First-principles data

When a neutral vacant Sc site (site 2 of 2) in MgSc₃Pd₁₂ [#123] (32-site supercell) is calculated with PBEsol, the density of electronic states g(E) within roughly 0.4 eV on either side of the Fermi level is 0.827 states/eV per atom. We ran r2SCAN+rVV10 on a neutral Ni-on-Co antisite in CoPdNi₂ [#8] (pure-element reservoirs, 36-atom supercell) (remark: doubtful: it includes the strain energy of another functional's geometry) and found that its formation enthalpy is 0.18 eV. When InSbO2 [R-3m] is calculated with r2SCAN, the volume per atom is 16.0 A^3/atom. When a neutral vacant S site (site 2 of 3) in Zn₆S₅Se [#21] (24-site supercell) is calculated with M06-2X, the calculated maximum gap around the Fermi energy is 4.437 eV and the calculated gap between the highest occupied and lowest unoccupied levels is 4.437 eV. When LaPdGaAl [R3m] is calculated with HSE06, the calculated energy band gap is 0.00 eV. We ran r2SCAN+SOC on a (112̄0)-oriented surface of Pt₂Ga₂Al [#164] (12.7 Å slab) and found that its calculated energy band gap is 0.00 eV. When a (111)-oriented surface of delta-TiH₂ (7.6 Å slab) is calculated with r2SCAN, the vacuum work function is 4.10 eV. We ran EAM (force field) on a (001)-oriented surface of D0a MoNi₃ (13.2 Å slab) and found that its γ_surf is 2.22 J/m². When Zn-site Ag in WZn₆ [#225] (substituted fraction x = 1/24) is calculated with PBEsol, the ΔE_sub is 1.03 eV. When Pd₄Ge [#65] is calculated with PET-MAD-S 1.6 (machine-learned potential), the formation enthalpy is -0.31 eV atom⁻¹. We ran r2SCAN on Lu3Ru2Al [P4/mmm] and found that its lattice constant a is 3.385 Å, its c-axis lattice parameter is 10.20 Å, its mass density is 10.71 g cm⁻³, its mean nearest-neighbour distance is 2.887 Å and its avg. distance from Lu to its 13 NNs is 3.093 Å. When Au substituting for Mg in MgTi2Sn [P4/mmm] (1 in 8) is calculated with r2SCAN+rVV10, the density of electronic states g(E) within roughly 0.4 eV on either side of the Fermi level is 0.905 states/eV per atom. We ran PBEsol on Zr₃PdHg₄ [#139] and found that its calculated energy band gap is 0.00 eV. We ran BEEF-vdW on MgLaRu₂Ge₂ [#99] and found that its density of electronic states g(E) within roughly 0.4 eV on either side of the Fermi level is 0.438 states/eV per atom. We ran HSE06+D3 on Sb₄As₂TeS₃ [#8] and found that its calculated energy band gap is 0.58 eV. When an atomically thin sheet of Mo₄ReS₉Te [#8] (number of layers: 2) is calculated with rVV10, the density of electronic states g(E) within roughly 0.2 eV on either side of the Fermi level is 0.482 states/eV per atom, the near-EF spin polarization is 3.70 % and the highest spin magnetic moment among all atomic sites is 0.290 μB. We ran PBEsol on Ta₄Re₃Ir [#47] and found that its formation enthalpy is -0.37 eV atom⁻¹. When a neutral vacant Ta site (next to 1 Mo and 7 W) in Ta₆W₅Mo [#71] (24-site supercell) is calculated with PBEsol, the density of electronic states g(E) within roughly 0.4 eV on either side of the Fermi level is 0.816 states/eV per atom. We ran HSE06 on Ga-site Cd in Ca₂AuGa [#225] (substituted fraction x = 1/8) and found that its density of electronic states g(E) within roughly 0.4 eV on either side of the Fermi level is 0.474 states/eV per atom. We ran r2SCAN+SOC on Mo-site Pb (site 2 of 4) in TaMo₁₅ [#221] (substituted fraction x = 1/30) (remark: doubtful: it includes the strain energy of another functional's geometry) and found that its ΔE_sub is 2.13 eV. When the (11-20) surface of ZrNb3Al2C2 [P3m1] (4.7 Å film) is calculated with r2SCAN, the mean nearest-neighbour distance is 2.272 Å, the extent of the slab's atomic coordinates along the surface normal is 3.338 Å and the shortest interatomic contact is 2.038 Å. We ran vdW-DF-cx on TiSi2 [P3212] and found that its density of electronic states g(E) within roughly 0.4 eV on either side of the Fermi level is 0.421 states/eV per atom. We ran WC on a (101)-oriented surface of BaCo₂N₂ [#140] (5.0 Å slab) (remark: doubtful) and found that its density of electronic states g(E) within roughly 0.2 eV on either side of the Fermi level is 0.722 states/eV per atom. We ran LDA on a (110)-oriented surface of Y₃Ru₂Au [#123] (4.8 Å slab) (remark: doubtful) and found that its density of electronic states g(E) within roughly 0.2 eV on either side of the Fermi level is 0.693 states/eV per atom. We ran r2SCAN on a neutral Li-on-Sn antisite (site 1 of 2) in NaLiSn₂Br₆ [#146] (30-site supercell) (remark: doubtful: the moment doesn't fit the electron count, so bands are partly filled on this k-mesh) and found that its total magnetization of the cell is 0.778 μB and its highest spin magnetic moment among all atomic sites is 0.207 μB. We ran optB88-vdW on a (100)-oriented surface of Pb₃CdS₄ [#44] (6.1 Å slab) and found that its γ_surf is 0.70 J/m². When a (101)-oriented surface of AuAl [#129] (8.8 Å slab) is calculated with r2SCAN, the γ_surf is 1.15 J/m². When a (001)-oriented surface of AuO [#15] (7.7 Å slab) is calculated with PBEsol, the density of electronic states g(E) within roughly 0.2 eV on either side of the Fermi level is 0.890 states/eV per atom. We ran r2SCAN on GdDyV₂O₈ [#119] and found that its volume per atom is 13.5 A^3/atom. We ran SOGGA on a neutral Pd-on-Sn antisite in a sheet of Pd5SnTe2 (32-atom cell) and found that its vacuum work function is 4.38 eV. We ran vdW-DF-cx on SrMg₈Zn₄ [#139] and found that its density of electronic states g(E) within roughly 0.4 eV on either side of the Fermi level is 0.394 states/eV per atom. When SrSiVBiO₈ [#143] is calculated with PBEsol, the mass density is 5.257 g cm⁻³, the mean nearest-neighbour distance is 1.856 Å, the lattice constant a is 5.128 Å, the c-axis lattice parameter is 6.985 Å, the avg. distance from V to its 4 NNs is 1.729 Å and the avg. distance from Bi to its 4 NNs is 2.002 Å.